Calculated properties

GeHfRh (Pnma) / DFT (r2SCAN) / Re ε$_{r}$ at 633 nm wavelength: 6.1 / imaginary part of the dielectric function at 633 nm: 22